First-principles data

Formula & Space group & Functional & Formation energy [eV per atom] \\
\hline
C$_{12}$H$_{12}$N$_{2}$S$_{2}$ & P-1 & rVV10 & -0.08 \\
CaYSeS & R3m & GGA-PBEsol & -2.06 \\